Computed values

| Compound | Symmetry | Case | observed | Functional | Néel temperature T_N from force-theorem exchange parameters [K] |
|---|---|---|---|---|---|
| PdMnCs2Cl6 | #123 | transition: Néel | - | PBE force theorem, Monte Carlo | 425 |
| PtCo2Mn5As2 | #131 | transition: Néel | - | PBE force theorem, Monte Carlo | 788 |
| NiO | #194 | transition: Néel | NiO (phase not stated): Néel temperature = 250 °C (approximate, from property anomalies) | PBE force theorem, Monte Carlo | 639 |
| Fe4Ca2Ba2O9 | #139 | transition: Néel | - | PBE force theorem, Monte Carlo | 961 |